## MgZn2Te3 (space group Cmc2_1), neutral Zn vacancy (V_Zn) (site 1 of 2), 24-site supercell
DFT (r2SCAN) results
remark: doubtful: the moment doesn't fit the electron count, so bands are partly filled on this k-mesh
net spin magnetic moment per cell: 1.443 μ_B
maximum spin magnetic moment on a single atom: 0.220 μ_B

## sodalite-type Ca4Al6O13, In at the Ca position (In_Ca), 1 of 8 replaced
DFT-PBEsol results
net spin magnetic moment per cell: 0.999 μ_B
maximum spin magnetic moment on a single atom: 0.278 μ_B

## NaZr2VF11 (space group C2/m), Cl at the F position (Cl_F) (site 4 of 5), 1 of 22 replaced
DFT (r2SCAN) results
net spin magnetic moment per cell: 6 μ_B
maximum spin magnetic moment on a single atom: 2.409 μ_B

## Cd3Zn5O8 (space group P3m1), Ni at the Zn position (Ni_Zn) (site 5 of 5), 1 of 15 replaced
DFT-PBEsol results
remark: doubtful: the moment doesn't fit the electron count, so bands are partly filled on this k-mesh
net spin magnetic moment per cell: 2.125 μ_B
maximum spin magnetic moment on a single atom: 1.574 μ_B

## Cd4Zn2S3Te3 (space group P3m1), Ga substituting for Cd (site 2 of 4), 1 in 12
hybrid DFT (HSE06) results
remark: doubtful
net spin magnetic moment per cell: 0.500 μ_B
maximum spin magnetic moment on a single atom: 0.157 μ_B

## Mg2V2O7 (space group C2/m), F at the O position (F_O) (4-fold site), 1 of 21 replaced
DFT (LDA) results
net spin magnetic moment per cell: 1 μ_B
maximum spin magnetic moment on a single atom: 0.874 μ_B

## SnSiGe2 (space group Pmc2_1), Nb at the Sn position (Nb_Sn) (site 2 of 2), 1 of 8 replaced
DFT (LDA) results
remark: doubtful
net spin magnetic moment per cell: 0.272 μ_B
maximum spin magnetic moment on a single atom: 0.174 μ_B

## Sb2AsS2 (space group C2/m), Mo at the Sb position (Mo_Sb) (3-fold site), 1 of 12 replaced
vdW-DF-cx results
net spin magnetic moment per cell: 3 μ_B
maximum spin magnetic moment on a single atom: 2.358 μ_B

## In4GaAlN6 (space group R3), neutral In vacancy (site 2 of 2), 24-atom cell
r²SCAN+D3(BJ) results
net spin magnetic moment per cell: 3 μ_B
maximum spin magnetic moment on a single atom: 0.642 μ_B

## CrVO4-type PVO4 (space group Cmcm), neutral vanadium vacancy (Vac_V), 36-site supercell
r²SCAN+D3(BJ)-ATM results
remark: not the ground state
net spin magnetic moment per cell: 7 μ_B
maximum spin magnetic moment on a single atom: 1.626 μ_B

## In3GaAl3N7 (space group R3m), C substituting for N (site 3 of 7), 1 in 21
r²SCAN+D4 results
remark: doubtful: the moment doesn't fit the electron count, so bands are partly filled on this k-mesh
net spin magnetic moment per cell: 0.618 μ_B
maximum spin magnetic moment on a single atom: 0.140 μ_B

## chalcopyrite AgAlTe2, Hf at the Ag position (Hf_Ag), 1 of 10 replaced
DFT-PBEsol results
remark: doubtful: the moment doesn't fit the electron count, so bands are partly filled on this k-mesh
net spin magnetic moment per cell: 2.263 μ_B
maximum spin magnetic moment on a single atom: 0.837 μ_B

## GaAl5As4Sb2 (space group P3m1), Pb at the Al position (Pb_Al) (site 2 of 5), 1 of 20 replaced
r²SCAN+rVV10 results
remark: doubtful: the moment doesn't fit the electron count, so bands are partly filled on this k-mesh
net spin magnetic moment per cell: 0.556 μ_B
maximum spin magnetic moment on a single atom: 0.057 μ_B

## PbVO3Cl (space group Pnma), neutral O vacancy (Vac_O) (2-fold site), 48-site supercell
r²SCAN+rVV10 results
net spin magnetic moment per cell: 2 μ_B
maximum spin magnetic moment on a single atom: 0.390 μ_B

## B3 MgTe, Bi at the Mg position (Bi_Mg), 1 of 16 replaced
SCAN+rVV10 results
net spin magnetic moment per cell: 1 μ_B
maximum spin magnetic moment on a single atom: 0.237 μ_B

## Hg2Zn6S5Se3 (space group R3m), As at the Se position (As_Se) (site 1 of 3), 1 of 9 replaced
r²SCAN+D3(BJ) results
remark: doubtful
net spin magnetic moment per cell: 0.250 μ_B
maximum spin magnetic moment on a single atom: 0.062 μ_B